{"compound": "adsorbate-free Mo(110)", "system": "band of the scissor of CH2 bonded to two Mo and N (one mode per cell) at the reacting site after the step NMe2* → MeN=CH2* + H* (earlier: NMe2 is adsorbed alone), 1.1 nm² supercell", "method": "rev-vdW-DF2", "remark": "such values missed their lab check in r2SCAN+rVV10; the product may have lower forms", "vibrational frequency in the harmonic approximation [cm⁻¹]": 1397}
{"compound": "hexagonal AlN", "space_group": "P63mc, hexagonal", "system": "(10-14) slab, wurtzite structure, 18.1 Å slab, relaxed in the 1×1 cell, cut between atomic planes 0.38 Å apart, with Al outermost on both sides, on one of the slab's two faces, for the outermost N atom", "method": "r2SCAN", "remark": "the clean faces are a reconstruction, which may need heat to form; may depend on the slab's thickness", "outward relaxation from the bulk position (lower of 2 distinct values) [Å]": -0.01, "Δz relative to the bulk site, outward positive, highest of 2 distinct values [Å]": 0.34, "Δr∥ from the bulk site, lowest of 2 distinct values [Å]": 0.07, "displacement parallel to the surface from the bulk site, higher of its 2 distinct values [Å]": 1.70, "Bader charge (lower of 2 distinct values) [e]": -2.37, "Bader partial charge QB (max. of 2 distinct values) [e]": -2.35}
{"compound": "corundum (Al2O3)", "system": "V_O–F_O center, μ_tot(q = -1) = 0 μB, μ_tot(q = -2) = 1 μB", "method": "DD-r2SCAN", "remark": "a lower electronic state was found; the same atoms are lower as another defect; such values missed their lab check", "spectral width of the emission at T = 0 K (h⁺ capture, initial q = -2) [eV]": 0.74}
{"compound": "amorphous indium-gallium oxide (1:5 In:Ga)", "system": "O atom (bonded to 3 Ga; to 1 In and 2 Ga without the defect; 2.10 Å from the defect) at an O vacancy holding one H (charge -1; as H on metal; the missing O was bonded to 3 Ga; nearest metals Ga at 1.8 Å, Ga at 1.8 Å, Ga at 2.6 Å, Ga at 3.4 Å and Ga at 3.5 Å)", "method": "r2SCAN", "remark": "not checked against measurements; a learned potential made the glass; metals trap two of the electrons, and in HSE06 such forms are almost never as stable as charge +1; includes a lasting rearrangement of the glass; without the cell's charged background, about 0.2 eV higher per unit of positive charge; with the core hole its sign may differ", "O 1s binding energy shift without final-state effects, relative to the O average in the defect-free film [eV]": 0.07, "O 1s binding energy shift without final-state effects, relative to the same atom in the absence of the defect [eV]": -0.11}
{"compound": "reaction H2* → 2 H* on Al-terminated Al3Ti(110) precovered with 8.6 I per nm²", "system": "1.4 nm² surface supercell", "method": "harmonic transition-state theory on RPBE//rev-vdW-DF2", "remark": "the surface itself rearranges; the layer rearranges into a lower form than its reference; an adsorbed state may be short-lived; the layer has a lower arrangement that the search missed; counts from the reactant's rearranged layer; the top may be too high, as its layer is in a higher form than the reactant's; the search may have missed a lower arrangement of the layer; may include a further rebuilding of the surface; a lower path may have been missed; DFT didn't follow the whole path", "log10 of the reverse rate constant in s⁻¹ at 300 °C, per site at unit coverages": -2.6}
{"compound": "pristine GaN(10-10)", "system": "ordered monolayer of the amine C10H6F17N (R-NH2 → RNH2*, R = 1H,1H,2H,2H-perfluorodecyl), packing density 2.03 molecules/nm², 1 per supercell", "method": "rev-vdW-DF2", "remark": "this kind of calculation missed its lab check; protons moved, so the layer isn't quite the equation's product", "monolayer thickness d between the uppermost atoms of the uncoated substrate and of the molecules, neglecting H [Å]": 9.0}
{"compound": "third transition state in the aqueous cleavage of the Si-O bond of Si(OH)3-OAs(OH)2 (a cluster model of arsenic-doped oxide) by two HF", "system": "3 further explicit waters, etchant at 1 mol/L, its parts already together, associative path; at this point: Si-O breaks", "method": "B3LYP-D4/C-PCM", "r(Si–O_leaving) [Å]": 2.148, "imaginary frequency magnitude [cm⁻¹]": 101}
{"compound": "Ni substitution at W paired with a neighbouring H adatom, free-standing 2D 2H-WSe2", "method": "dielectric-dependent range-separated hybrid r2SCAN", "remark": "such values missed their lab check", "trap level Et − Ev (2-/-) [eV]": 2.61, "trap depth Ec − Et (2-/-) [eV]": -0.03, "defect level ε(-1/-2) with respect to the vacuum level [eV]": -3.16}
{"compound": "near-interfacial V_O in an amorphous La2O3/HfO2 bilayer, both layers amorphous", "system": "z = 3.2 Å into a-HfO2 (z = 0 at interface 2), bonding neighbors: 3 Hf", "method": "TASK", "remark": "one site in one model; the glass itself may hold the carrier; the same calculation in HSE06 missed its lab check", "(0/-1) charge transition level above the a-La2O3 VBM [eV]": 4.05, "(-1/-2) charge transition level above the a-La2O3 VBM [eV]": 4.08}
{"compound": "a-HfO2 (6.7 F/nm²)", "system": "F atom (bonded to Xe) of intact adsorbed XeF2, at a coverage of 0.84/nm²", "method": "HSE06 ΔSCF on r2SCAN+rVV10 geometries", "remark": "its lab check passed, but had no case like this; one small patch, and a learned potential made the glass; the surface is metastable, as it has a lower form; at best metastable, as a reacted form is lower; less sure, as electrons probably drifted into a level that the hole pulls down", "F 1s core-level binding energy (CLBE, from the surface's pre-adsorption vacuum level, aligned to one measured peak) [eV]": 691.09}
{"compound": "zinc-blende GeSi", "system": "V_Si–P_Si center, chemically ordered alloy, total spin moment of 1 μ_B in the -2 charge state and 0 μ_B in the -3 charge state", "method": "DD-r2SCAN", "remark": "the same atoms are lower as another defect; such barriers missed their lab check, and real ones can be far lower", "classical electron-capture energy barrier from the crossing of the configuration-coordinate curves, initial charge -2 [eV]": 0.02, "nonradiative electron capture barrier in the Marcus approximation, charge state -2 before capture [eV]": 0.01, "Marcus barrier for valence-band hole capture by the -3 charge state [eV]": 1.73}
{"compound": "singly coordinated O bonded to one Si near the a-SiO2/monolayer MoS2 interface", "system": "1.1 Å from interface 1 on the amorphous SiO2 side", "method": "HSE06+D3(BJ)", "remark": "one site in one model; a metastable level; this method missed its lab check", "defect level (0/-1) above the valence band edge of monolayer MoS2 [eV]": 0.14}
{"compound": "cubic AsIn4P3", "space_group": "P-43m, cubic", "system": "Fe_i, ordered alloy", "method": "HSE06", "remark": "a lower state may be missing; this method missed its lab check on levels", "spectral width of the emission at room temperature (h⁺ capture, initial q = +1) [eV]": 0.25}
{"compound": "pristine Al(111) surface", "system": "reaction AlHMe2 → AlMe2* + H* (dissociative adsorption), surface cell area 1.10 nm²", "method": "r2SCAN+rVV10", "remark": "this method missed its lab check on barriers", "activation energy from the adsorbed state [eV]": 0.71, "ETS relative to separated reactants [eV]": -0.52, "energy barrier of the reverse step [eV]": 0.06}
{"compound": "the reaction Hf(NH3)Cl* → Hf(NH2)Cl* + H* on Hf/N-terminated HfN(100)", "method": "RPBE//rev-vdW-DF2", "remark": "the barrier may be too low, as DFT didn't follow the whole path", "energy barrier for the surface reaction from the adsorbed initial state [eV]": 0.39}
{"compound": "O-vacancy–2H complex near the interface of a HfO2 overlayer on Ge(001)", "system": "a-HfO2 region, 0.4 Å from interface 1 (top face of Ge(001) facing HfO2)", "method": "HSE06", "remark": "one site in one model; a metastable level; includes a wider rearrangement of the stack; this method missed its lab check", "ε(+1/0) − E_VBM, Ge [eV]": 0.11}
{"compound": "a single In adatom on bare Si(100), with buckled dimers (p(2×2))", "method": "transition-state theory on rev-vdW-DF2 with r2SCAN+rVV10's prefactor", "remark": "the same calculation in r2SCAN+rVV10 missed its lab check on barriers; the search for paths was incomplete", "single-path hopping rate in the second most favourable direction at 25 °C [s⁻¹]": 1.1e+07, "single-path hopping rate in the second most favourable direction at 100 °C [s⁻¹]": 1.3e+08, "single-path hopping rate in the second most favourable direction at 250 °C [s⁻¹]": 2.2e+09, "single-path hopping rate in the second most favourable direction at 400 °C [s⁻¹]": 1.1e+10}
{"compound": "amorphous indium gallium zinc oxide with an atomic ratio of In:Ga:Zn = 1:3:2", "system": "In atom (bonded to 6 O; to 5 O without the defect; 2.98 Å from the defect) at interstitial H (charge +1; as a hydroxyl; nearest metals Ga at 2.4 Å, Zn at 2.6 Å, In at 3.0 Å, Ga at 3.1 Å and Zn at 3.3 Å)", "method": "LAK on r2SCAN geometries", "remark": "such values missed their lab check, which had only other elements; a learned potential made the glass", "¹¹⁵In NQCC (C_Q) [MHz]": -315}
{"compound": "MFM capacitor at V = 0 (film: Pca21 Hf0.5Zr0.5O2 (001), both electrodes: TiN (111) with N termination)", "system": "8 cation planes thick, ordered alloy, rock-salt TiN strained to fit the film, abrupt single-domain model, polarization counted from cubic fluorite, with 1 O added for each outermost cation at its top interface, at the bottom electrode", "method": "r2SCAN+rVV10", "remark": "this method missed its lab check; an electrode reconstructed; sensitive to spin; includes any change in the interface's bonding", "Φn(P away from electrode) − Φn(P toward electrode) [eV]": -2.24, "effective charge-screening length l_eff [Å]": -0.170}
{"compound": "zircon-type HfO4Si", "system": "Co_Hf, charge 0, spin 5/2, about Cs symmetry, nucleus: Co with 6 O at 1.98 to 2.12 Å, part of the defect and with the most spin", "method": "r2SCAN on HSE06 geometries", "remark": "transition-metal guests' couplings missed their lab check; the orbital term is left out, and may be large; in a test radical the isotropic part was over 25% off the all-electron value", "A_iso(⁵⁹Co) [MHz]": -123, "⁵⁹Co dipolar hyperfine term A_dip (A∥ = A_iso + 2A_dip) [MHz]": 23.0}
{"compound": "amorphous indium-zinc oxide (5:1 In:Zn)", "system": "In atom (bonded to 5 O; to 6 O without the defect; 3.60 Å from the defect) at interstitial H (charge -1; as a hydroxyl; nearest metals In at 2.4 Å, Zn at 2.5 Å, In at 2.7 Å, In at 2.9 Å and In at 2.9 Å)", "method": "LAK on r2SCAN geometries", "remark": "such values missed their lab check, which had only other elements; a learned potential made the glass; it may ionize in a larger cell; metals trap two of the electrons, and in HSE06 such forms are almost never as stable as charge +1; the sign means little, as η is near 1", "¹¹⁵In NQCC (C_Q) [MHz]": 88}
{"compound": "amorphous indium-zinc oxide (1:3 In:Zn)", "system": "H atom (neighbours Zn at 1.64 Å (which has 3 O), In at 2.07 Å (5 O); nearest O at 2.49 and 2.58 Å) at an O vacancy holding one H (charge -1; as H on metal; the missing O was bonded to 2 In and 2 Zn; nearest metals Zn at 1.9 Å, In at 1.9 Å, Zn at 2.1 Å, In at 2.4 Å and Zn at 2.7 Å)", "method": "r2SCAN", "remark": "such values missed their lab check, which had only other elements; a learned potential made the glass; it may ionize in a larger cell; metals trap two of the electrons, and in HSE06 such forms are almost never as stable as charge +1", "²H quadrupole coupling constant C_Q [MHz]": 0.067, "asymmetry parameter η of the electric field gradient tensor": 0.06}
{"compound": "a free-standing (001) film of 4 cation layers cut from non-polar orthorhombic (Pbcn) Hf0.5Zr0.5O2", "system": "indexed on a 5.0 × 5.7 × 5.2 Å cell, Hf and Zr in alternate planes, bare", "method": "PBEsol on r2SCAN+rVV10 geometries", "remark": "not checked against measurements; it may have no barrier to the lower form; only metastable", "surface energy per unit area (mean of both faces) [J m-2]": 1.58, "relative energy ΔE referenced to monoclinic P21/c bulk [meV per cation]": 842.0, "absolute electrostatic potential energy difference between the vacuum regions on either side of the slab [eV]": 0.00}
{"compound": "intergranular diffusion of Pt along the Σ5 (210)[001] symmetrical tilt boundary in fcc Ir", "method": "PBEsol", "remark": "the same calculation in r2SCAN missed its lab check", "energy penalty for substitutional occupancy by Pt relative to its most stable state there [eV]": 0.00, "ΔE(Pt_Ir–V_Ir) vs. the lowest-energy Pt configuration there [eV]": 1.54, "relative energy of the Pt interstitial or interstitialcy, referenced to the most stable Pt state there [eV]": 1.96}